LiTaO3 (space group R3c), LiNbO3-type structure, in uniaxial strain normal to (10-10), lateral lattice held
functional: r2SCAN
σ$_{true}$ (tension, ε = 1.2%): 2.80 GPa
σ$_{true}$ (tension, ε = 3%): 6.45 GPa
σ$_{true}$ (tension, ε = 6%): 11.1 GPa
σ$_{true}$ (tension, ε = 7.5%): 12.7 GPa
σ$_{true}$ (tension, ε = 8.1%): 13.0 GPa
σ$_{true}$ (tension, ε = 8.6%): 13.1 GPa